Compound  System  Functional  Remark  Coverage-induced shift of the transition-state energy from its clean-surface value, both relative to the gas phase [eV]
the reaction HCOOH* → HCOO* + H* on Rh(211) precovered with 1.7 (EtCp) per nm²  1.78 nm² cell  RPBE//rev-vdW-DF2  the clean surface's cell may differ in width  -0.10